Task: estimate the TASK result for the (110) surface of SnSiGe2 in Imm2 (7.8 Å film, hydrogen-capped).
Answer: ionisation energy 4.94 eV

Q: What does GGA-PBEsol give for the (010) surface of CsHg2GaSe4 in I222 (12.4 Å film)?
A: The ionisation energy is 5.60 eV.

Task: estimate the HSE result for a substitutional Br impurity at the S site (site 2 of 6) in a sheet of W4MoS6Te4 (1 in 18) (remark: doubtful).
Answer: ionisation energy 3.92 eV

Q: What does DFT-LDA give for the (110) surface of Zn2CdS3 in Cmc21 (5.8 Å film)?
A: The ionisation energy is 6.16 eV.

Q: What does HSE12s give for a neutral Se vacancy in a sheet of Ge2SSe (32-atom cell)?
A: The ionisation energy is 4.73 eV.

Task: estimate the GGA-PBEsol result for the hexagonal CsRbLa2O4 (11-20) surface in P-6m2 (9.3 Å film).
Answer: ionisation energy 2.59 eV

Q: What does r²SCAN give for the (1 0 0) surface plane of okayamalite (Ca2B2SiO7) (3.5 Å film)?
A: The ionisation energy is 6.20 eV.

Q: What does r2SCAN+rVV10 give for the tetragonal BaCaPb (1 0 1) surface in P4/nmm (13.3 Å film)?
A: The ionisation energy is 3.84 eV.

Task: estimate the DFT-LDA result for the (100) surface of Ga6PAs5 in C2 (11.9 Å film).
Answer: ionisation energy 5.00 eV

Task: estimate the rVV10 result for a sheet of TiSnPtSe6 in P312 (1 layer).
Answer: ionisation energy 5.75 eV

Task: estimate the rev-vdW-DF2 result for the monoclinic Cd3Zn3S4Se2 (1 0 0) surface in C2 (12.1 Å film).
Answer: ionisation energy 6.03 eV

Task: estimate the HSE12 result for the orthorhombic TlTaSe3 (0 1 0) surface in Pnma (5.4 Å film).
Answer: ionisation energy 6.54 eV

Task: estimate the HSE result for the (010) surface of Ga2Al2NP3 in Cm (9.1 Å film).
Answer: ionisation energy 5.85 eV

Task: estimate the GGA-PBEsol result for the hexagonal KYO2 (11-20) surface in P63/mmc (6.9 Å film).
Answer: ionisation energy 3.23 eV

Q: What does GGA-PBEsol give for a (001) film of Mg2ZnO3 (about 13 Å thick ({100} on the underlying cubic axes), with Cd for the outermost Zn)?
A: The ionisation energy is 3.22 eV.

Task: estimate the HSE result for the monoclinic Pb4Se3Te (1 0 0) surface in P21/m (10.1 Å film) (remark: doubtful: the cells may differ in a second way, such as a distortion that only some of them made, so their differences needn't come from the stated change).
Answer: ionisation energy 4.90 eV

Q: What does HLE16 give for the (0 0 1) surface plane of orthorhombic ZnO (zinc monoxide) in Pnma (5.2 Å film)?
A: The ionisation energy is 7.00 eV.
Measurements on ZnO (P63mc) find an ionisation energy of 7.3 eV (n-type, photoelectric emission).

Task: estimate the HSE result for the tetragonal KAg2SbSe4 (1 0 0) surface in I-42m (7.0 Å film).
Answer: ionisation energy 5.62 eV

Task: estimate the HISS result for the monoclinic In3Ga2P4Sb (0 1 0) surface in Cm (6.2 Å film).
Answer: ionisation energy 5.79 eV

Q: What does DFT-LDA give for the monoclinic AgBi2O3F (0 1 0) surface in P21/m (5.3 Å film)?
A: The ionisation energy is 5.49 eV.

Task: estimate the GGA-PBEsol result for the (101) surface of BaMg2Bi2 in I4/mmm (13.2 Å film).
Answer: ionisation energy 4.31 eV

Task: estimate the HSEsol result for the (10-10) surface plane of rhombohedral BaHfS3 (barium hafnium sulfide) in R-3c (8.1 Å film).
Answer: ionisation energy 6.69 eV

Task: estimate the GGA-PBEsol result for the rhombohedral Cd4HgS4Se (11-20) surface in R3m (6.2 Å film).
Answer: ionisation energy 5.73 eV

Q: What does r²SCAN give for the monoclinic MgHg2SeTe2 (0 1 0) surface in Cm (6.8 Å film)?
A: The ionisation energy is 5.52 eV.

Task: estimate the GGA-PBEsol result for the orthorhombic K2PdS2 (1 0 0) surface in Immm (10.8 Å film).
Answer: ionisation energy 2.92 eV

Task: estimate the r2SCAN+SOC result for the orthorhombic FrGaP (1 0 0) surface in Immm (3.9 Å film).
Answer: ionisation energy 3.67 eV

Q: What does r2SCAN+D4 give for the orthorhombic FrCuO2 (1 0 0) surface in Cmcm (8.2 Å film)?
A: The ionisation energy is 3.72 eV.

Q: What does r2SCAN+D4 give for the hexagonal RbZnP (11-20) surface in P63/mmc (6.1 Å film)?
A: The ionisation energy is 3.76 eV.

Task: estimate the r²SCAN result for the (001) surface of GdS2 in P21/c (11.6 Å film).
Answer: ionisation energy 5.59 eV

Task: estimate the PBEsol+D3(BJ) result for the (100) surface of BaLaS2F in P4/nmm (4.2 Å film).
Answer: ionisation energy 4.90 eV

Q: What does r2SCAN+D3(BJ) give for the trigonal MgBeZnTe3 (11-20) surface in P3m1 (6.4 Å film)?
A: The ionisation energy is 5.70 eV.

Q: What does DFT-LDA give for the tetragonal Al4PAs2Sb (1 0 0) surface in I-42m (8.6 Å film)?
A: The ionisation energy is 5.05 eV.